{"compound": "OCH3-terminated α-cristobalite SiO2(101) at 4.9 OCH3 nm⁻²", "system": "etch step (*O)3Si(OCH3) + HCl(g) → (*O)2SiCl(OCH3) + *OH (HCl breaking the Si-O back bond), 1.63 nm² cell", "method": "HSE06-D3(BJ)//r2SCAN+rVV10 with a CCSD(T) cluster correction", "remark": "r2SCAN+rVV10 missed its lab check on barriers", "ΔE‡ relative to the adsorbed reactants [eV]": 1.70, "ETS (relative to separated reactants) [eV]": 1.39, "Ea,rev [eV]": 0.14, "overall energy barrier (largest rise from any state to a later one) [eV]": 1.70}
{"compound": "(0001) surface of β-Si3N4 terminated by F (6.0 nm⁻²) and NH (6.0 nm⁻²)", "system": "etch step (*N)2SiF2 + HCl(g) → (*N)SiClF2 + *NH (HCl breaking the Si-N back bond; once the site has reacted with 1 HF; the site also has a dative bond to *NH2), 1.50 nm² cell", "method": "HSE06-D3(BJ)//r2SCAN+rVV10", "remark": "r2SCAN+rVV10 missed its lab check on barriers", "ΔE‡ relative to the adsorbed reactants [eV]": 2.31, "ETS (relative to separated reactants) [eV]": 1.96}
{"compound": "clean Ge(111)-2×2 with adatoms", "system": "reaction Al(CH3)3(g) → Al(CH3)2* + CH3* (dissociative adsorption; Al(CH3)2 goes to the Ge rest atom and CH3 to the Ge adatom) at an adatom and the nearest rest atom (bare Ge and bare Ge), 1.66 nm² cell", "method": "r2SCAN+rVV10", "remark": "this method missed its lab check on barriers", "forward reaction barrier from the adsorbed state [eV]": 0.36, "TS energy vs. separated reactants [eV]": -0.61, "Ea,rev [eV]": 0.64}
{"compound": "otherwise clean 2×2 adatom reconstruction of Si(111)", "system": "reaction F* + H* → HF(g) (recombinative desorption) at an adatom and the nearest rest atom (Si-F and Si-H), 1.54 nm² cell", "method": "HSE06-D3(BJ)//r2SCAN+rVV10", "remark": "r2SCAN+rVV10 missed its lab check on barriers", "reaction barrier [eV]": 2.87, "activation energy of the reverse reaction starting from the adsorbed products [eV]": 0.37, "overall reaction barrier, maximum energy rise from any state to a subsequent state, including product desorption [eV]": 2.89}